Simulation summary

According to GFN1-xTB (tight binding), Sn₃Si₅Ge₄ (space group P31m) has a VRH shear modulus G of 25.67 GPa, a Young's modulus (Voigt–Reuss–Hill average) of 68.39 GPa, an ω_max(Γ) of the simulation cell of 368.9 cm-1, an energy relative to the composition-weighted average of SnGe₃ and SnSi₃ in their P3m1 forms of -27.72 meV per atom, a Voigt-Reuss-Hill Poisson ratio ν_VRH of 0.332 and a calculated Vickers hardness (empirical relation) of 3.876 GPa.

According to DFT (PBE), a neutral Sb-on-As antisite in Al2AsSb (space group R3m) (28-atom cell) has a mean outward NN displacement Δr around the defect of 0.147 Å and a maximum host-atom displacement of 0.161 Å.

At the DFT (PBEsol) level, a (110)-oriented film of ZnSe (ca. 8 Å thick, outermost selenium exchanged for tellurium) shows a calculated E_g^dir of 1.642 eV.

According to DFT (PBEsol), neutral V_N (site 3 of 3) in Sc₃AlN₄ (space group Pmmm) (biaxially strained by +0.75% in the (100) plane ({110} in cubic notation), cell of 32 atoms) has a mean outward NN displacement Δr around the defect of 0.061 Å and a maximum host-atom displacement of 0.071 Å.